Calculated properties

* SmInN₂ (space group R3̄m, rhombohedral): r2SCAN+rVV10 energy of formation -0.90 eV per atom
* HfNbONS2 (space group P21): r2SCAN+rVV10 computed least direct gap 1.97 eV
* WO₃(021) (space group Cc, monoclinic): DFT (r2SCAN) surface energy 0.69 J/m²
* icosahedral boron arsenide (B₆As): r2SCAN+rVV10 volume 9.2 Å³ per atom
* AuInO₂ (space group R3̄m, rhombohedral): hybrid DFT (HSE06) computed band gap 1.04 eV
* (OF₂)(PF₅) (space group Pm, monoclinic): the Bethe-Salpeter equation for an X-ray absorption spectrum (on r2SCAN's bands) cross-section at the first peak of the O K edge by the Bethe-Salpeter equation 10.12 Mb
* CsRbZnPb(210) (space group Pnma, orthorhombic): DFT (r2SCAN) surface energy 0.24 J/m²
* GeAsTe (space group Pnna, orthorhombic): HSE06+D3 computed band gap 1.09 eV
* CsWOF₆ (space group Cm, monoclinic), element: O: BSE on r2SCAN depth of the O K edge's first peak under the conduction band by the Bethe-Salpeter equation 3.6 eV, linear dichroism of the O K edge 14.98 Mb
* Ni6PtO8 (space group Fm-3m): r2SCAN+U density 7.51 g/cm³, energy above competing phases 14 meV/atom
* Al5Sb4P (space group R3m): r2SCAN+rVV10 density 3.97 g/cm³, energy above competing phases 55 meV/atom, cohesive energy 3.63 eV/atom
* LaSbSiO₆ (space group P6̄c2, hexagonal): DFT (r2SCAN) volume 12.6 Å³ per atom
* Ca₂ZnAs₂ (space group Pm, monoclinic): r2SCAN+rVV10 density 4.29 g/cm³, energy above competing phases 24 meV/atom, cohesive energy 3.59 eV/atom
* Ti₂Nb₂In (space group R3̄m, rhombohedral): DFT (r2SCAN) largest atomic moment 0.70 μB, magnetisation 0.00 T, size of the spin polarisation at Fermi level 0.00 %, lead of parallel spins over the best other order -10 meV per magnetic atom
* Sb₃AsSe₅S (space group P3m1, trigonal): HSE06 with spin-orbit coupling computed band gap 0.37 eV
* Hf₂B₂C (space group P6₃/mmc, hexagonal): DFT (r2SCAN) resistivity at 300 K 9.2 μΩ cm